DFT results

a free-standing (101) film of 8 cation layers cut from polar orthorhombic (Pca21) ZrO2, polar axis c, with 2 H2O taken up on each face per 37 Å² cell by r²SCAN+rVV10 (remark: not checked against measurements; it may have no barrier to the lower form; only metastable) -> change from the bulk in the spacing between cation layers 1 and 2 (counted from the polarization's positive face) -14.9 %, change from the bulk in the spacing between cation layers 2 and 3 (counted from the polarization's positive face) 5.2 %, change from the bulk in the spacing between cation layers 3 and 4 (counted from the polarization's positive face) -0.9 %, change from the bulk in the spacing between cation layers 4 and 5 (counted from the polarization's positive face) 1.6 %, change from the bulk in the spacing between cation layers 5 and 6 (counted from the polarization's positive face) 0.6 %, change from the bulk in the spacing between cation layers 6 and 7 (counted from the polarization's positive face) 3.8 %